Calculated properties

| Formula | Symmetry | Case | Theory | Calculated band gap [eV] |
|---|---|---|---|---|
| Pd2TeSe6 | P-31m | (0001) surface, 19.4 Å film | HSE06 | 0.0 |
| Au2Cd2TiZr3 | P21/m | - | r2SCAN | 0.0 |
| Cu2NiMn | I-4m2 | - | r2SCAN+rVV10 | 0.0 |
| OsWMoTe4 | P-1 | - | r2SCAN | 0.5 |
| AlCr | P4/nmm | (001) facet, thickness t = 11.6 Å | HSE06 | 0.0 |
| L12 Ir3Ta | Pm-3m | (311) facet, thickness t = 7.0 Å | HSE06 | 0.0 |
| NiNbZrP | P21/m | (010) facet, thickness t = 3.6 Å | HSE06 | 0.0 |
| SrAgTeF | P4/nmm | (100) surface, 10.7 Å film | LDA | 0.7 |